Simulation summary

compound; symmetry; system; theory; remark; result
C4 Ge1 Si4 Sn1; No. 156; (11-20) biaxial strain, ε = +0.8%; GFN1-xTB (tight binding); -; "density of states N(E) averaged over approximately EF ± 0.2 eV 0.104 states/eV per atom; energy relative to the unstrained structure 1.893 meV atom⁻¹; direction-averaged in-plane stress σip (positive for tension) 2.691 GPa"
Mo1 S2 Se2 Sn1; No. 8; -; r2SCAN; -; density of states N(E) averaged over approximately EF ± 0.2 eV 0.326 states/eV per atom
Fe2 S1 Se1; No. 129; -; PBEsol; doubtful; density of states N(E) averaged over approximately EF ± 0.2 eV 0.641 states/eV per atom
WMo; Cmmm; -; WC; -; "density of states N(E) averaged over approximately EF ± 0.2 eV 0.539 states/eV per atom; average electron speed at the Fermi level 7.702 10⁵ m/s"